Calculations on the dissociation of an isolated SiF₂ClBr molecule into SiF₂Cl and Br⁻ upon capture of a free electron with CCSD(T)//ωB97X-D3(BJ) (remark: not checked against measurements) yield a thermochemical threshold energy at 0 K of 0.89 eV.
Calculations on the 24 Ga atoms in am-InGaZnO₄ (pristine structure from quench run 3) with r2SCAN with semicore states (remark: such values missed their lab check; a learned potential made the glass) yield a mean size of the quadrupole coupling C_Q of ⁷¹Ga (over all) of 17.8 MHz, a mean size of the quadrupole coupling C_Q of ⁷¹Ga (over the 20 bonded to 4 O) of 18.0 MHz and a mean size of the quadrupole coupling C_Q of ⁷¹Ga (over the 4 bonded to 5 O) of 16.9 MHz.
Calculations on gaseous Ir(EtCp)2 (name: bis(ethylcyclopentadienyl)iridium) with ωB97M-V without VV10//ωB97X-D3(BJ) (remark: not checked against measurements) yield a mean static electronic polarizability of 28.3 Å³.
Calculations on a single N₂ molecule in an interstitial position in amorphous 2:1 In-Zn oxide (charge 0, as an N2 molecule, with N bonded to Zn at 2.32 Å, and N bonded to no metal) with r2SCAN (remark: a learned potential made the glass) yield a N-N bond length of 1.095 Å, a highest harmonic wavenumber of the defect's atoms, with the host held of 2365 cm-1 and a mean Bader charge of that N of -0.06 e.